First-principles data

* amorphous InGaZnO4 with a low mass density of 5.53 g cm⁻³, Zn atom (neighbours O at 1.89, 1.99 and 2.00 Å; H at 1.63 Å; nearest metal Zn at 2.77 Å; 1.63 Å from the defect) at interstitial H (charge -1; as H on metal; nearest metals Zn at 1.6 Å, Zn at 1.7 Å, Zn at 2.5 Å, Zn at 2.9 Å and Zn at 3.1 Å): HSE06 ΔSCF on r²SCAN geometries (remark: not checked against measurements; a learned potential made the glass; usually not the lowest form at this charge; includes a lasting rearrangement of the glass; without the cell's charged background, about 0.2 eV higher per unit of positive charge) Zn 2p core-level binding energy shift relative to the Zn average in the defect-free film 0.12 eV